Calculations on the (11-20) surface of Ir3Co4 (space group R3m) (6.6 Å film) with r²SCAN yield a DOS near E_F (about ±0.2 eV) of 0.926 states/eV per atom, a spin polarization around the Fermi energy of -39.17 % and a largest on-site spin moment of 2.186 μ_B.
With r²SCAN+D3(BJ), we obtain for an ultrathin sheet of BiSb₂Te₄ (space group R3̄m, #166) (N = 2 layers) a DOS near E_F (about ±0.2 eV) of 0.419 states/eV per atom.
With r²SCAN, we obtain for L12 Co₃V(1 1 1) surface (t_film = 4.0 Å) (remark: doubtful) a DOS near E_F (about ±0.2 eV) of 0.544 states/eV per atom, a spin polarization around the Fermi energy of -44.70 % and a largest on-site spin moment of 1.928 μ_B.
With LDA, we obtain for Sn₂AuNi₂(112̄0) surface (space group P3m1, #156) (t_film = 4.3 Å) a DOS near E_F (about ±0.2 eV) of 0.777 states/eV per atom.
Calculations on MnCaSb₂ (space group P4/nmm, #129) with GGA-PBEsol (remark: not the ground state) yield a DOS near E_F (about ±0.2 eV) of 0.647 states/eV per atom, a spin polarization around the Fermi energy of -6.51 % and a largest on-site spin moment of 3.138 μ_B.
With r²SCAN+SOC, we obtain for ordered HfZr₀.₅Ti₀.₅N (space group Amm2, #38) a DOS near E_F (about ±0.2 eV) of 0.412 states/eV per atom.
With SOGGA, we obtain for the (101) surface of Pd5Cu4 (space group I4/mmm) (10.1 Å film) a DOS near E_F (about ±0.2 eV) of 1.051 states/eV per atom.
With LDA, we obtain for VNbTa₃ (space group C2/m, #12) a DOS near E_F (about ±0.2 eV) of 1.455 states/eV per atom.
With r²SCAN+SOC, we obtain for Sn₃Pt₂ (space group R3̄c, #167) (remark: doubtful) a DOS near E_F (about ±0.2 eV) of 0.310 states/eV per atom.
Calculations on the (110) surface of TiFeCuAl (space group F-43m) (4.1 Å film) with HSE yield a DOS near E_F (about ±0.2 eV) of 0.555 states/eV per atom.
Calculations on FeSc₂Mg(1 1 0) surface (space group P4/mmm, #123) (t_film = 11.0 Å) with r²SCAN yield a DOS near E_F (about ±0.2 eV) of 0.929 states/eV per atom.
With r²SCAN+D3(BJ), we obtain for Al₃Zr₂(1 1 0) surface (space group P4/m, #83) (t_film = 14.0 Å) a DOS near E_F (about ±0.2 eV) of 0.623 states/eV per atom.